Calculated properties

r2SCAN meta-GGA gives Ba2CdWO6 (space group I4/m) a cell volume per atom of 15 A^3/atom.
HISS+SOC predicts that PdAu2Sn4 (space group R-3m) has a cell volume per atom of 23 A^3/atom.